DFT results

orthorhombic ScTi₂Sb (Cmcm, #63) by r2SCAN+rVV10 => calculated density 5.44 g/cc, formation energy with respect to competing phases -29 meV atom⁻¹, cohesive energy Ec 4.86 eV atom⁻¹, DOS at EF 0.84 per eV per atom
cubic Ni₃As(221) slab (Pm-3m, #221), no spin by PBE => surface energy σ 1.2 J m-2
GaN with 15% AlN, doped with 10^16.2 cm⁻³ Mg, grown at 1050 °C with anion share 1 by VASP (PBEsol) => acceptor energy level 0.223 eV
Pt on H on GaAs(110) by our DFT code (LDA) => electron barrier height 1.02 eV, interfacial separation energy 3.24 J m-2, slope parameter S -0.10
triclinic Ba₄Sr₁₅O₁₉ (P-1, #2) by r2SCAN => net magnetic moment μ 0.0 μB/atom
rhombohedral TiVN₂ (R-3m, #166) by r2SCAN => E_f -1.6 eV atom⁻¹
Ga-doped SiGe (10% Ge, [Ga] = 10^20.1 cm⁻³) grown at 700 °C by HSE (25% exact exchange in Si, 33% in Ge) => acceptor energy level 0.0472 eV
L12 TiIr₃ by r2SCAN => calculated density 18.16 g/cc, cohesive energy Ec 7.30 eV atom⁻¹, DOS at EF 0.67 per eV per atom
tetragonal ThCuP₂(112) slab (P4/nmm, #129) by r2SCAN => r2SCAN energy change on adsorption of NH₃ without dissociation -1.15 eV
Pt2Mo-type MoNi₂ by r2SCAN => atomic volume 12 Å³ per atom
tetragonal Pd₃Tl (I4/mmm, #139) by PBE => net magnetic moment μ 0.0 μB/atom
NiRh2Sb3Te3 (P212121) by r2SCAN => E_f -0.4 eV atom⁻¹
tetragonal BaBiO₂Br (P4/nmm, #129) by HSE06 => theoretical min. direct gap 2.92 eV
tetragonal ScVGe (I4/mmm, #139) by r2SCAN => theoretical band gap 0.0 eV
triclinic Rb₇GdO₅ (P1, #1) by r2SCAN (remark: the magnetic order is undecided) => maximum atomic magnetic moment μ_max 6.80 μ_B, μ0M 0.25 T, FM stabilisation energy against the most favourable competing order 0.0 meV per magnetic atom
tetragonal TaMoN (P4/nmm, #129), neutral nitrogen-site vacancy (V_N) by r2SCAN => change in net spin moment caused by a single vacancy 0.00 μ_B
orthorhombic TaO₂F (Pmma, #51), no spin by r2SCAN+rVV10 => atomic volume 15 Å³ per atom
monoclinic Re₃Se₄Br (P2₁/c, #14) by r2SCAN+rVV10 => net magnetic moment μ 0.0 μB/atom
tetragonal Nb₂Se (P4/nmm, #129) by optB86b-vdW => calculated density 7.75 g/cc, formation energy with respect to competing phases 9 meV atom⁻¹, DOS at EF 0.66 per eV per atom
solid solution of 22 mol% AlN in GaN, Mg-doped at a level of 10^15.5 cm⁻³, after growth at 880 °C with anion share 1 by HSE (33% exact exchange) => acceptor energy level 0.559 eV
tetragonal CsLiCdS₂ (I-4m2, #119), neutral cadmium-site vacancy (V_Cd) by r2SCAN+rVV10 => change in net spin moment caused by a single vacancy 0.00 μ_B
CuGaSe2, doped with 10^15 cm⁻³ Zn, grown at 950 °C with anion share 1 and copper share 1 by HSE (33% exact exchange) => acceptor energy level 0.0408 eV
rhombohedral TiRe₄OsN₂(0001) slab (R-3m, #166) by r2SCAN => work function Φ 4.0 eV
Ge: germanium with 1 F and 1 Ge added, in charge state +1, structure 97ddef by our DFT code (PBEsol) => energy referenced to the starting point 0.91 eV